We ran r²SCAN on a Ga atom (bonded to 5 O; 3.51 Å from the defect) at an O vacancy with one H 3.3 Å away (charge -1; as H on metal; the missing O was bonded to 1 In and 2 Ga; the metals nearest to the vacant site are In at 1.5 Å, Ga at 1.7 Å, Ga at 2.7 Å, Ga at 3.5 Å and In at 3.7 Å) in amorphous In-Ga oxide (In:Ga = 1:1) (remark: such values missed their lab check; a learned potential made the glass; metals trap two of the electrons, and in HSE06 such forms are almost never as stable as charge +1; the sign means little, as η is near 1) and found that its ⁷¹Ga C_Q is -13.1 MHz and its quadrupole asymmetry parameter η is 0.97.

We ran HSE06 on r2SCAN geometries on a Zn atom (bonded to 4 O at 1.89 to 2.22 Å) in amorphous indium gallium zinc oxide with an atomic ratio of In:Ga:Zn = 1:4:1 (non-defective cell, melt-quench realization 5) (remark: such values missed their lab check; a learned potential made the glass) and found that its ⁶⁷Zn quadrupolar coupling constant C_Q is 42.4 MHz.